Computed values

compound  space group  method  bulk modulus B_0 [GPa]
Cs2KInF4  Cm  GGA-PBEsol  18